Calculated properties

DFT (r2SCAN) predicts that Pr₂SiO₄Te (Pbcm, orthorhombic) (600 K) has a third-order force as a percentage of the second-order force for classical thermal displacements of 21, a percentage of the inverse lifetime of heat-carrying phonons due to four-phonon collisions of 15 and a percentage of lattice thermal conductivity from wave-like tunnelling of 21.

DFT (r2SCAN) gives Ba(OCN)I (Pnma, orthorhombic) an rms vibrational amplitude of I in the a direction at 298 K of 0.133 Å, a r.m.s. amplitude of vibration of iodine parallel to the b axis at 298 K of 0.131 Å and a root mean square atomic displacement (I, ∥ c, 298 K) of 0.131 Å.

DFT (r2SCAN) gives calcium thioaluminate (CaAl₂S₄) (Cccm, orthorhombic) (600 K) a median vg (heat carriers, lowest-κ direction) of 2.1 km s⁻¹ and a median relaxation time of heat-carrying phonons along the lowest-κ direction of 2.0 ps.

Experiment gives CeOCl (P4/nmm) a density of 5.5 g/cm³ (tetragonal). r²SCAN+U predicts that cerium(III) oxychloride (CeOCl) (P4/nmm, tetragonal) has a crystallographic density Dx of 5.55 g cm⁻³.

r²SCAN with spin–orbit coupling predicts that positive charge carriers (holes) in Mg₃PN (P4/mbm, tetragonal) has a peak thermoelectric power factor per relaxation time at room temperature of 6.5 ×10¹⁰ W/(m K² s), a peak thermoelectric power factor per relaxation time at 600 K of 19 ×10¹⁰ W/(m K² s) and a peak thermoelectric power factor per relaxation time at 900 K of 45 ×10¹⁰ W/(m K² s).

DFT (r2SCAN) gives GaAlN₂ (P3m1, trigonal) (300 K) a median mean free path of heat-carrying phonons of 530 nm, a median group velocity of heat-carrying phonons of 4.7 km s⁻¹ and a median heat-carrier lifetime of 95 ps.

DFT (r2SCAN) gives wurtzite GeSi (P6₃mc, hexagonal) a maximum phonon frequency of 413 cm⁻¹, a first moment of the normalized phonon density of states of 264 cm⁻¹, a Debye temperature from the mean lattice vibrational frequency of 506 K, a largest gap in the vibrational density of states (VDOS) of 98 cm⁻¹, an E_ZPE of 49.0 meV/atom and a constant-volume specific heat (Cv, 298 K) of 0.424 J/g·K.

DFT (r2SCAN) predicts that Mg₆Si₂N (Fm3̄m, cubic) has a plasma frequency of 3.4 eV, a root-mean-square Fermi velocity of 0.45 ×10⁶ m/s, a spin-summed Fermi-level DOS of 0.36 per eV per atom, an electron–phonon coupling constant λ of 0.45, an electron–phonon transport coupling constant λtr of 0.45 and a phonon energy at which the cumulative transport electron-phonon coupling reaches half its total of 24 meV.

DFT (r2SCAN) gives BaLa₂Ta₂N₆ (I4/mmm, tetragonal) (600 K) a lattice thermal conductivity along the a axis within a single 100 nm grain of 3.2 W/(m·K), an intragrain lattice thermal conductivity along b for a grain size of 100 nm of 3.2 W/(m·K) and a lattice thermal conductivity κL of an individual 100 nm crystallite along the c axis of 1.1 W/(m·K).

HSE06 with spin–orbit coupling gives positive charge carriers (holes) in BaLa₂ZnO₅ (I4/mcm, tetragonal) a highest power factor normalised by the relaxation time at room temperature with a Seebeck coefficient of magnitude no less than 100 microvolts per K of 8.2 ×10¹⁰ W/(m K² s).

r²SCAN+U gives Al₄V₂O₉ (P3̄c1, trigonal) (remark: has imaginary modes) a largest imaginary phonon frequency of -41 cm⁻¹ and a maximum phonon frequency of 816 cm⁻¹.

r²SCAN with spin–orbit coupling predicts that holes in Zn2GeSiAs4 (I-42m) (remark: The undoped crystal's own electrons and holes change the coefficient by 10 μV/K or more up to 10¹⁹ per cm³ at 300 K, up to 10²⁰ at 600 K and up to 10²⁰ at 900 K, and the second set's often at heavier doping and lower temperature too. Those values, of which some even have their sign reversed, hang on the overlap, and on giving electrons and holes the same relaxation time. r2SCAN can close a real gap. HSE06 gives these bands a gap of 0.35 eV) has a thermopower at room temperature for a doping level of 1e+18 cm⁻³ of -30 uV/K, a thermopower at room temperature for a doping level of 1e+19 cm⁻³ of 104 uV/K, a thermopower at room temperature for a doping level of 1e+20 cm⁻³ of 104 uV/K and a thermopower at room temperature for a doping level of 1e+21 cm⁻³ of 38 uV/K.

DFT (r2SCAN) gives Cs3Ta(O2)4 (I-42m) an electronic contribution to the dielectric constant of 2.76, an ionic contribution to the dielectric constant of 5.25, an optical refractive index of 1.66, a birefringence Δn of 0.013, a reflectance R (hν < Eg) of 0.062 and an electronic polarisability of 20.2 Å³ per formula unit.

r²SCAN+U gives MgNiPdF₆ (P4₂nm, tetragonal) a F_vib including zero-point energy at 50 K of 52 meV/atom, a F_vib including zero-point energy at 100 K of 51 meV/atom, a F_vib including zero-point energy at 200 K of 40 meV/atom, a F_vib including zero-point energy at 298 K of 21 meV/atom, a F_vib including zero-point energy at 600 K of -77 meV/atom and a F_vib including zero-point energy at 1000 K of -264 meV/atom.

HSE06 with spin–orbit coupling predicts that electrons in the conduction band of gallium sesquisulfide (Ga₂S₃) (I4₁md, tetragonal) has a thermopower at 600 K for a doping level of 1e+18 cm⁻³ of -589 uV/K, a thermopower at 600 K for a doping level of 1e+19 cm⁻³ of -396 uV/K, a thermopower at 600 K for a doping level of 1e+20 cm⁻³ of -223 uV/K and a thermopower at 600 K for a doping level of 1e+21 cm⁻³ of -85 uV/K.

r²SCAN with spin–orbit coupling gives CaCu4As2 (R-3m) (remark: The undoped crystal's own electrons and holes change the coefficient by 10 μV/K or more up to 10²¹ per cm³ at 300 K, up to 10²¹ at 600 K and up to 10²¹ at 900 K, and the second set's often at heavier doping and lower temperature too. Those values, of which some even have their sign reversed, hang on the overlap, and on giving electrons and holes the same relaxation time. r2SCAN can close a real gap. HSE06 gives these bands no gap) an intrinsic thermopower at room temperature with a scattering rate proportional to the density of states of -15 uV/K, an intrinsic thermopower at 600 K with a scattering rate proportional to the density of states of -29 uV/K and an intrinsic thermopower at 900 K with a scattering rate proportional to the density of states of -38 uV/K.

r²SCAN+U predicts that Fe2ZrO5 (Cmcm) (at 600 K) has a lattice thermal conductivity κL of 3.5 W/(m·K), an isotope-pure lattice thermal conductivity (LTC) of 3.5 W/(m·K), a κ_lat (grain size 100 nm) of 2.6 W/(m·K), a lattice heat diffusivity of 1.1 mm²/s, a ρc_v of 3.10 MJ/(m³ K) and an anharmonic phonon linewidth as a percentage of phonon frequency (weighted by heat capacity) of 7.5.

r²SCAN+rVV10 predicts that niobium trisulphide-I (P1̄, triclinic) has an rms vibrational amplitude of Nb in the a direction at 298 K of 0.074 Å, a r.m.s. amplitude of vibration of niobium parallel to the b axis at 298 K of 0.063 Å, a root mean square atomic displacement (Nb, ∥ c, 298 K) of 0.074 Å, an rms vibrational amplitude of S in the a direction at 298 K of 0.088 Å, a r.m.s. amplitude of vibration of sulfur parallel to the b axis at 298 K of 0.085 Å and a root mean square atomic displacement (S, ∥ c, 298 K) of 0.098 Å.

r²SCAN+rVV10 gives Na₂ZnGe₂Se₆ (I4/mcm, tetragonal) a F_vib including zero-point energy at 50 K of 26 meV/atom, a F_vib including zero-point energy at 100 K of 20 meV/atom, a F_vib including zero-point energy at 200 K of -4 meV/atom, a F_vib including zero-point energy at 298 K of -40 meV/atom, a F_vib including zero-point energy at 600 K of -192 meV/atom and a F_vib including zero-point energy at 1000 K of -453 meV/atom.

DFT (r2SCAN) predicts that TiSi₂O₆ (C2/c, monoclinic) has an electron Fröhlich parameter αe of 7.66 and an average LO phonon energy of 96 meV.

DFT (r2SCAN) predicts that calciborite (calcium metaborate) has a max. polar LO freq. of 1454 cm⁻¹.

PBEsol with spin–orbit coupling predicts that Zr₅GeSb₃ (P6₃/mcm, hexagonal) has a superconducting gap Δ of 0.026 meV, a London magnetic penetration depth of 91 nm, a superconducting coherence length of 1900 nm, an electronic specific heat coefficient γ including electron-phonon enhancement of 15 mJ/(K² mol of formula units), a spin-summed Fermi-level DOS of 0.51 per eV per atom and a plasma frequency of 2.5 eV.

DFT (r2SCAN) predicts that BaSr₂O₃ (P3̄m1, trigonal) has a phonon frequency ω of the mode with the highest Raman intensity of 433 cm⁻¹, a percentage share of the strongest Raman line in the spectrum's area of 52, an absolute Raman efficiency of the dominant peak of 17 ×10⁻⁹ per cm per sr, a total Raman scattering efficiency S of 33 ×10⁻⁹ per cm per sr and a mean ε∞ of 3.68.

r²SCAN+U predicts that MgMnVF₆ (P4₂nm, tetragonal) (300 K) has a third-order force as a percentage of the second-order force for classical thermal displacements of 21, a percentage of the inverse lifetime of heat-carrying phonons due to four-phonon collisions of 10 and a percentage of lattice thermal conductivity from wave-like tunnelling of 8.

DFT (r2SCAN) gives Sr₂FeH₆ (Fm3̄m, cubic) a mean vibrational wavenumber of the Sr sublattice of 127 cm⁻¹, a mean vibrational wavenumber of the Fe sublattice of 248 cm⁻¹ and a mean vibrational wavenumber of the H sublattice of 1071 cm⁻¹.

DFT (r2SCAN) gives ZnPtTeO₆ (P4₂nm, tetragonal) (300 K) a median mean free path of heat-carrying phonons of 64 nm, a median group velocity of heat-carrying phonons of 3.3 km s⁻¹ and a median heat-carrier lifetime of 17 ps.

DFT (r2SCAN) predicts that SrLa₂PtO₅ (P4/mbm, tetragonal) (remark: has imaginary modes; without LO-TO splitting) has a top zone-centre optical mode of 714 cm⁻¹.

DFT (r2SCAN) predicts that Ca₃ZnGe₅O₁₄ (P321, trigonal) has an electronic contribution to the dielectric constant of 3.36, an ionic contribution to the dielectric constant of 15.0, an optical refractive index of 1.83, a birefringence Δn of 0.003, a reflectance R (hν < Eg) of 0.086 and an electronic polarisability of 29.6 Å³ per formula unit.

r²SCAN+U predicts that Ba₂CaFeO₆ (Fm3̄m, cubic) (300 K) (remark: metallic, and in good metals electrons carry most of the heat; the lattice part leaves out scattering by electrons, so may be too high) has a lattice thermal conductivity κL of 4.5 W/(m·K), an isotope-pure lattice thermal conductivity (LTC) of 4.5 W/(m·K), a κ_lat (grain size 100 nm) of 2.7 W/(m·K), a lattice heat diffusivity of 1.8 mm²/s, a ρc_v of 2.48 MJ/(m³ K) and an anharmonic phonon linewidth as a percentage of phonon frequency (weighted by heat capacity) of 3.2.

DFT (r2SCAN) predicts that LaPS (Pnma, orthorhombic) has an average on-site force constant of La of 129 N/m, an average on-site force constant of P of 147 N/m and an average on-site force constant of S of 99 N/m.

r²SCAN+U predicts that Mn₂VO₆ (P4₂/mnm, tetragonal) has a mean vibrational wavenumber of the Mn sublattice of 326 cm⁻¹, a mean vibrational wavenumber of the V sublattice of 298 cm⁻¹ and a mean vibrational wavenumber of the O sublattice of 473 cm⁻¹.

r²SCAN with spin–orbit coupling gives positive charge carriers (holes) in Ag₃NSeO₃ (R3c, rhombohedral) (remark: The undoped crystal's own electrons and holes change the coefficient by 10 μV/K or more up to 10¹⁹ per cm³ at 900 K, and the second set's often at heavier doping and lower temperature too. Those values, of which some even have their sign reversed, hang on the gap, and on giving electrons and holes the same relaxation time. r2SCAN usually makes a gap too narrow. HSE06 gives these bands a gap of 1.84 eV) a thermopower at 600 K for a doping level of 1e+18 cm⁻³ of 774 uV/K, a thermopower at 600 K for a doping level of 1e+19 cm⁻³ of 583 uV/K, a thermopower at 600 K for a doping level of 1e+20 cm⁻³ of 384 uV/K and a thermopower at 600 K for a doping level of 1e+21 cm⁻³ of 186 uV/K.